Computed values

PET-MAD-S 1.6 (machine-learned potential) run on SrAgSi (No. 119) finished: V/N = 25.1 Å³/atom